First-principles data

Compound  Space group  Case  Method  Remark  Result
Sr₃PbTe₄ (strontium lead telluride)  P4/mmm, #123  (110) facet, thickness t = 16.4 Å  LDA  doubtful: it includes the strain energy of another functional's geometry  surface energy σ 0.4 J/m²
CaGeN  P4/nmm, #129  neutral vacancy on the Ge sublattice, 24-atom simulation cell  vdW-DF3-opt1  -  D(E) averaged from about 0.4 eV below to about 0.4 eV above E_F 0.204 states/eV per atom
ZrNi₃Ge₂Si₂  Pm, #6  neutral vacancy on the Si sublattice (10-fold site), 32-atom simulation cell  r²SCAN  doubtful: a label or description may not fit the structure that was computed  D(E) averaged from about 0.4 eV below to about 0.4 eV above E_F 0.472 states/eV per atom
TiSn2S4Te2  Cm  -  PBEsol+DMFT  -  largest paramagnetic-state d-shell local moment at long times 0.052 μB; largest instantaneous d-shell magnetic moment 1.445 μB; mass enhancement m*/m 1.025
YbAl2Si2  P-3m1  (11-20) surface, 16.5 Å film  HSE06  -  work function Φ 3.9 eV
NbWS4  R3m  Se substituting for S (site 3 of 8), 1 in 24  r²SCAN-L  doubtful: it includes the strain energy of another functional's geometry  energy of substitution 0.5 eV
ScNiCuSn intermetallic  F4̄3m, #216  -  PBEsol  -  mean atomic volume 15 Å3/atom
Sc₄Cu₄PO₇  Cm, #8  two dopants in close proximity  r²SCAN  doubtful: the cells may differ in a second way, such as a distortion that only some of them made, so their differences needn't come from the stated change  energy of the pair relative to the two isolated defects -2.357 eV
In2Al4PSb5  P1  neutral In vacancy (next to 1 P and 3 Sb), 24-atom cell, from the pure elements  vdW-DF-cx  doubtful: it includes the strain energy of another functional's geometry  ΔE_f 2.2 eV
Zr₂TiGeO₈  C2/m, #12  neutral vacancy on the O sublattice (next to 1 Ge and 2 Zr), 36-atom cell, μ_i = μ_i(pure element)  PBEsol  -  ΔE_f 4.1 eV
ordered Ta₀.₅Nb₀.₅NiAl₂  Cm, #8  W-on-Ta substitution, site fraction 1/4  SevenNet-l3i5 (machine-learned potential)  -  energy of substitution 0.6 eV
PdAl  P213  (110) surface, 10.3 Å film  MEAM (force field)  -  surface energy σ 1.5 J/m²